{"compound": "a Si dangling bond (backed by three N) near the interface of SiO2 on Si3N4", "system": "6.8 Å into the amorphous Si3N4 from interface 1", "method": "HISS", "remark": "one site in one model; shallow levels aren't counted; a lower state of another sort isn't counted", "stable charge state at the VBM of amorphous Si₃N₄ [e]": 1, "thermodynamically stable charge state for E_F at the a-Si₃N₄ CBM [e]": -1}